Computed values

Crystal, Case, Method, Remark, (+4/+3) charge transition level above the a-In2O3 VBM [eV]
"missing In atom with 3 H atoms added, near the boundary of amorphous HfO2 on amorphous In2O3", 3.0 Å from interface 1 on the amorphous In2O3 side, DFT-r2SCAN, one site in one model; one charge is only metastable; the glass itself may hold the carrier; includes a wider rearrangement of the stack; the same calculation in HSE06 missed its lab check, -0.30